Computed values

- Al6Cd4O13 [I-43m, cubic]: HSE calculated smallest valence-to-conduction band separation at the same k-point 3.98 eV, calculated SOC-corrected band gap 3.89 eV
- (100) F2HgMgP2Sr2 surface [P-4m2, tetragonal]: r2SCAN+rVV10 surface energy γ 1.01 J/m²
- 3R-silver indium oxide: HSE net magnetization 0.00 μ_B/atom
- Mg11O14Ti3 [R3, rhombohedral]: r²SCAN ρ_calc 3.98 g cm⁻³, signed distance to the hull of all other phases (positive above) 91 meV/atom, E_coh 5.44 eV/atom
- N4TiW2 [Pnnm, orthorhombic]: r²SCAN ρ_calc 10.61 g cm⁻³, signed distance to the hull of all other phases (positive above) -76 meV/atom, E_coh 6.71 eV/atom, electronic density of states at the Fermi level N(E_F) 0.06 per eV per atom
- Pt5ScTe2 [I4/mmm, tetragonal]: r²SCAN ρ_calc 12.88 g cm⁻³, E_coh 5.39 eV/atom, electronic density of states at the Fermi level N(E_F) 0.406 per eV per atom
- (101) AlNiY surface [Pnma, orthorhombic]: RPBE RPBE-calculated nitrogen adsorption energy ΔE_N* -1.38 eV
- Ba3Bi4Br8I4Sr9 [C2, monoclinic]: HSE E_form -1.83 eV/atom
- AgGaO2 (silver gallium oxide) [P-4m2, tetragonal]: HSE calculated VBM–CBM gap 1.72 eV [experiment: AgGaO2 (β, cristobalite type): band gap 2.18 eV]
- CoGa2K [Cmme, orthorhombic]: r²SCAN shear modulus 10 GPa, Young's modulus E 26 GPa
- CaLa3Co4Al8 [Cmcm], (010) surface: RPBE RPBE E_ads(N2, molecular) -0.72 eV
- Ag4Cu3Lu7S14 [P3, trigonal]: r²SCAN net magnetization 0.00 μ_B/atom
- YO(OH) (yttrium oxyhydroxide) [I4/m, tetragonal]: r²SCAN weighted surface energy of the Wulff shape 0.44 J/m², area fraction of the dominant facet family in the Wulff shape 77 %, particle flatness (Wulff model) 1, elongation of the equilibrium crystal shape 2.57, equilibrium morphology sphericity 0.79, formation energy E_f of 5 nm NPs -2.715 eV/atom
- Tl2WO4 [C2], (001) surface, another cut: r2SCAN+rVV10 (remark: may be polar) surface energy γ 0.47 J/m²
- Ni2TaTe2 [Pnma, orthorhombic]: optB88-vdW net magnetization 0.00 μ_B/atom
- Ba3KN8Ta3Zn [P21/c, monoclinic]: r²SCAN mean atomic volume 18.1 Å³ per atom